{"compound": "Na2Te4O9", "space_group": "P-1", "method": "r2SCAN meta-GGA", "C45 [GPa]": -6.3, "C46 [GPa]": 2.3, "C56 [GPa]": -2.7}
{"compound": "SnGe4O9", "space_group": "C2, monoclinic", "method": "r2SCAN meta-GGA", "remark": "elastically unstable", "C46 [GPa]": -19.9}
{"compound": "SrLaCuSe3 (strontium lanthanum copper selenide)", "space_group": "Cmcm, orthorhombic", "method": "r2SCAN+rVV10", "C44 [GPa]": 0.5, "C55 [GPa]": 30.1, "C66 [GPa]": 36.8}
{"compound": "Ba8PdAg2Au intermetallic", "space_group": "P2/m, monoclinic", "method": "r2SCAN meta-GGA", "C44 [GPa]": 8.1, "C55 [GPa]": 8.3, "C66 [GPa]": 6.3, "C15 [GPa]": 0.0, "C25 [GPa]": -1.0, "C35 [GPa]": 0.5}
{"compound": "Ba2ZrSnO6 (barium zirconium tin oxide)", "space_group": "Fm-3m, cubic", "method": "r2SCAN meta-GGA", "C11 [GPa]": 301, "C12 [GPa]": 92.8, "C44 [GPa]": 96.3}
{"compound": "Fe2Pd9Ag", "space_group": "P4/mmm", "method": "r2SCAN meta-GGA", "C11 [GPa]": 220, "C12 [GPa]": 152, "C13 [GPa]": 151, "C33 [GPa]": 223, "C44 [GPa]": 81.5, "C66 [GPa]": 84.4}
{"compound": "rock-salt ErSb", "space_group": "Fm-3m, cubic", "method": "r2SCAN+rVV10", "C11 [GPa]": 171, "C12 [GPa]": 18.3, "C44 [GPa]": 30.1}
{"compound": "Ni2GeF8", "space_group": "C2/m, monoclinic", "method": "r2SCAN+U", "C11 [GPa]": 163, "C12 [GPa]": 31.9, "C13 [GPa]": 50.2, "C22 [GPa]": 237, "C23 [GPa]": 43.1, "C33 [GPa]": 165}
{"compound": "Pr5B2C5", "space_group": "P4/ncc, tetragonal", "method": "r2SCAN meta-GGA", "C11 [GPa]": 185, "C12 [GPa]": 47.9, "C13 [GPa]": 52.6, "C33 [GPa]": 195, "C44 [GPa]": 46.1, "C66 [GPa]": 67.0}
{"compound": "TmCuAl", "space_group": "P-62m", "method": "r2SCAN meta-GGA", "C11 [GPa]": 148, "C12 [GPa]": 57.0, "C13 [GPa]": 80.2, "C33 [GPa]": 121, "C44 [GPa]": 74.5}
{"compound": "Li2GeTeO6", "space_group": "R3, rhombohedral", "method": "r2SCAN meta-GGA", "C11 [GPa]": 281, "C12 [GPa]": 110, "C13 [GPa]": 16.2, "C33 [GPa]": 111, "C44 [GPa]": 12.4, "C14 [GPa]": 11.7}
{"compound": "C2H8Cl5Hg2N", "space_group": "P21/c, monoclinic", "method": "r2SCAN+rVV10", "C46 [GPa]": -0.4}
{"compound": "KMo2O2(PO4)(P2O7)", "space_group": "C2/c, monoclinic", "method": "r2SCAN+U", "C11 [GPa]": 115, "C12 [GPa]": 41.4, "C13 [GPa]": 25.5, "C22 [GPa]": 39.7, "C23 [GPa]": 19.3, "C33 [GPa]": 53.3}
{"compound": "WTeO6", "space_group": "R-3, rhombohedral", "method": "r2SCAN meta-GGA", "C15 [GPa]": 3.5}
{"compound": "AgCuAsO4", "space_group": "I-4, tetragonal", "method": "r2SCAN meta-GGA", "C16 [GPa]": 1.5}
{"compound": "La4Pd3Zn intermetallic", "space_group": "Pmm2, orthorhombic", "method": "r2SCAN meta-GGA", "C11 [GPa]": 78.2, "C12 [GPa]": 46.8, "C13 [GPa]": 52.9, "C22 [GPa]": 81.6, "C23 [GPa]": 57.6, "C33 [GPa]": 72.8}